First-principles data

We ran transition-state theory on RPBE with PBEsol's prefactor on a single Al adatom at a B-type step on Al(111) with Mn in every other edge site (remark: the same calculation in r2SCAN+rVV10 missed its lab check on barriers; the added element's arrangement is assumed) and found that its hopping rate per path along the step edge, at its foot, at 25 °C is 6300 s⁻¹, its hopping rate per path along the step edge, at its foot, at 100 °C is 370000 s⁻¹, its hopping rate per path along the step edge, at its foot, at 250 °C is 3.8e+07 s⁻¹ and its hopping rate per path along the step edge, at its foot, at 400 °C is 5e+08 s⁻¹.
We ran transition-state theory on PBEsol with r2SCAN+rVV10's prefactor on a stepped Cu(100) surface with a single Ta adatom at a close-packed step (remark: the same calculation in r2SCAN+rVV10 missed its lab check on barriers; the adatom is metastable, as it's lower once it enters or rearranges the surface; functionals disagree on its spin) and found that its hopping rate per path along the step edge, at its foot, at 25 °C is 60000 s⁻¹, its hopping rate per path along the step edge, at its foot, at 100 °C is 2e+06 s⁻¹, its hopping rate per path along the step edge, at its foot, at 250 °C is 1.1e+08 s⁻¹ and its hopping rate per path along the step edge, at its foot, at 400 °C is 9.7e+08 s⁻¹.
When one Mo adatom at the triangular-microfaceted B step of the Pd(111) surface is calculated with transition-state theory on r2SCAN+rVV10 with PBEsol's prefactor (remark: this method missed its lab check on barriers; the adatom is metastable, as it's lower once it enters or rearranges the surface; functionals disagree on its spin; the slab's magnetism may be an artefact; the prefactor is assumed, and may be tenfold off), the hopping rate per path along the step edge, at its foot, at 25 °C is 180000 s⁻¹, the hopping rate per path along the step edge, at its foot, at 100 °C is 5.5e+06 s⁻¹, the hopping rate per path along the step edge, at its foot, at 250 °C is 2.7e+08 s⁻¹ and the hopping rate per path along the step edge, at its foot, at 400 °C is 2.4e+09 s⁻¹.
When one Cr adatom at the triangular-microfaceted B step of the Au(111) surface is calculated with transition-state theory on RPBE with r2SCAN+rVV10's prefactor (remark: the same calculation in r2SCAN+rVV10 missed its lab check on barriers), the hopping rate per path along the step edge, at its foot, at 25 °C is 6.3e+07 s⁻¹, the hopping rate per path along the step edge, at its foot, at 100 °C is 5.2e+08 s⁻¹, the hopping rate per path along the step edge, at its foot, at 250 °C is 5.8e+09 s⁻¹ and the hopping rate per path along the step edge, at its foot, at 400 °C is 2.2e+10 s⁻¹.
We ran transition-state theory on r2SCAN+rVV10 on a single In adatom at a square-microfacet (A-type) step on the Ag(111) surface (remark: this method missed its lab check on barriers) and found that its hopping rate per path along the step edge, at its foot, at 25 °C is 6e+08 s⁻¹, its hopping rate per path along the step edge, at its foot, at 100 °C is 3.1e+09 s⁻¹, its hopping rate per path along the step edge, at its foot, at 250 °C is 2e+10 s⁻¹ and its hopping rate per path along the step edge, at its foot, at 400 °C is 5.5e+10 s⁻¹.
When one Ru adatom at the triangular-microfaceted B step of the Os(0001) surface is calculated with transition-state theory on PBEsol with r2SCAN+rVV10's prefactor (remark: the same calculation in r2SCAN+rVV10 missed its lab check on barriers; functionals disagree on its spin), the hopping rate per path along the step edge, at its foot, at 25 °C is 1.8 s⁻¹, the hopping rate per path along the step edge, at its foot, at 100 °C is 440 s⁻¹, the hopping rate per path along the step edge, at its foot, at 250 °C is 240000 s⁻¹ and the hopping rate per path along the step edge, at its foot, at 400 °C is 7.9e+06 s⁻¹.